First-principles data

formula & space group & theory & remark & magnetic moment [μB/atom] \\
\hline
CdZn$_4$Te$_4$S & I$\bar{4}$ & r²SCAN & - & 0.0 \\
cobalt vanadium oxide CoV$_3$O$_8$ & Iba2 & r2SCAN+U & the magnetic order is undecided & 0.0 \\
Cu$_2$ZnSiTeSe$_3$ & Cm & HSE06 & - & 0.0 \\
B1 CdO & - & r²SCAN & - & 0.0 \\
intermetallic TbDy$_3$Al$_8$ & R3m & r²SCAN & 4f moments left out & 0.0 \\
yttrium aluminum silicide Y$_2$Al$_3$Si$_4$ & Cmce & r²SCAN & - & 0.0 \\
bismuth magnesium manganese oxide Bi$_2$MgMnO$_6$ & P2$_1$/c & r2SCAN+U & - & 0.0 \\
HgZnSe2 & P-4m2 & r2SCAN+rVV10 & - & 0.0 \\
Y$_3$NTe$_3$ & P2$_1$/c & r²SCAN & - & 0.0 \\
Zr5Sn3C & P63/mcm & PBEsol & - & 0.0 \\
rubidium silver copper telluride RbAg$_2$CuTe$_2$ & C2/m & r2SCAN+rVV10 & - & 0.0 \\
cubic intermetallic TbAg4Cd & #216 & r²SCAN & 4f moments left out & 0.0 \\
scandium tungsten oxide ScWO$_4$ & P$\bar{1}$ & HSE06+D3 & - & 0.0 \\
uranium iridium germanide U$_4$Ir$_7$Ge$_6$ & Im$\bar{3}$m & r²SCAN & - & 0.0 \\
BaSrNiWO$_6$ & F$\bar{4}$3m & r2SCAN+U+rVV10 & - & 0.0 \\
Pd5AlGe & P4/mmm & r²SCAN & - & 0.0 \\